DFT results

Calculations on MgCl<sub>2</sub>(311) surface (space group Fd-3m) with DFT-r2SCAN yield a surface energy of 0.34 J/m2.

With DFT-r2SCAN, we obtain for Cs<sub>2</sub>ScH<sub>2</sub>P<sub>2</sub>O<sub>6</sub>Cl (space group P-3) a computed minimum direct band gap of 5.55 eV.

Calculations on ZrGeO<sub>4</sub> (space group I4<sub>1</sub>/amd) with DFT-r2SCAN yield a computed band gap E<sub>g</sub> of 5.12 eV.

With DFT-r2SCAN, we obtain for Mn<sub>2</sub>NiPbO<sub>6</sub>(0001) surface (space group R-3) a surface energy of 0.03 J/m2.